formula, system, method, remark, +3/+1 CTL referenced to the VBM of amorphous In2O3 [eV]
V_O with added H near the a-HfO2/a-In2O3 interface, 1.3 Å from interface 1 on the amorphous In2O3 side, HISS, one site in one model; one charge is only metastable; the glass itself may hold the carrier; the passivant doesn't stay bonded at the defect; its depth differs with its charge; the same calculation in HSE06 missed its lab check, 3.36